[HSE06 on r2SCAN geometries] In-Ga-Zn oxide (amorphous, 3:2:1 metal atomic ratio), In atom (bonded to 5 O; to 6 O without the defect; 2.81 Å from the defect) at an O vacancy holding two H (charge 0; as two H on metals; the missing O was bonded to 2 In, 1 Ga and 1 Zn; nearest metals Zn at 1.7 Å, Ga at 2.0 Å, In at 2.8 Å, In at 2.8 Å and In at 3.2 Å) (remark: such values missed their lab check, which had only other elements; a learned potential made the glass; includes a lasting rearrangement of the glass): indium-115 quadrupolar coupling C_Q = 272 MHz
[LAK on r2SCAN geometries] a-InZnO (In:Zn = 2:1), In atom (bonded to 6 O; 2.80 Å from the defect) at interstitial H (charge -1; as a hydroxyl; nearest metals Zn at 2.4 Å, Zn at 2.6 Å, In at 2.7 Å, In at 2.8 Å and In at 2.8 Å) (remark: such values missed their lab check, which had only other elements; a learned potential made the glass; it may ionize in a larger cell; metals trap two of the electrons, and in HSE06 such forms are almost never as stable as charge +1): indium-115 quadrupolar coupling C_Q = -178 MHz